Simulation summary

We ran RPBE ΔSCF on r2SCAN+rVV10 geometries on a surface Ru atom (bonded to H and 9 Ru, and to Si of the adsorbate; 1.2 Å below the adsorbate-free surface's top heavy atom) beside reacted SiH3(NMe2) (split into C2H7NSi (on Ru) and 2 × H (on Ru)) on Ru(0001) slab with an ordered (2×2) overlayer of O adatoms in threefold hcp positions (¼ monolayer) (coverage 0.99 per nm²) (remark: its lab check passed, but had no case like this; other products may be lower) and found that its Ru 3d5/2 core-electron binding energy (CEBE) from E_F on a scale anchored to one measured line is 279.71 eV and its Ru 3d5/2 chemical shift referenced to the substrate's own Ru 3d5/2 line is -0.28 eV.